We ran DFT-r2SCAN on CsNdS2 (space group P6_3/mmc) (-3% (0001) biaxial strain) and found that its net magnetic moment is 0.8 μB/atom.
We ran PBEsol+SOC on Fe2Ni4MgHgN2 (space group I4/mmm) and found that its net magnetic moment is 0.4 μB/atom.
We ran rVV10 on Zr2VS2Se4 (space group P3m1) and found that its net magnetic moment is 0.1 μB/atom.
When ErPtP (space group F-43m) is calculated with DFT (LDA), the net magnetic moment is 1.0 μB/atom.